Calculated properties

Task: estimate the mBEEF result for monoclinic Mg2TaN3 (space group #15).
Answer: formation energy -1.3 eV per atom

Task: estimate the r²SCAN result for orthorhombic Au4CdHgBr8 (space group #38).
Answer: formation energy -0.4 eV per atom

Q: What does PET-OMat-S (machine-learned potential) give for Zr2RhCu3Al2 (space group P3m1)?
A: The formation energy is -0.5 eV per atom.

Task: estimate the RPA@PBEsol result for monoclinic PdCu4 (space group #12) (remark: doubtful: it includes the strain energy of another functional's geometry).
Answer: formation energy -0.1 eV per atom

Task: estimate the LDA result for tetragonal YCrRh6 (space group #123).
Answer: formation energy -0.3 eV per atom

Q: What does r²SCAN give for Zr6SiGe5 (space group C2)?
A: The formation energy is -0.9 eV per atom.

Task: estimate the vdW-DF-cx result for 1T-MnTe2 (space group P-3m1).
Answer: formation energy -0.1 eV per atom
In the lab, MnTe2 (Pa-3) shows a formation enthalpy of -125.6 kJ/mol.

Task: estimate the OFR2 result for Na4GaI5 (space group C2/m) (remark: doubtful: it includes the strain energy of another functional's geometry).
Answer: formation energy -1.3 eV per atom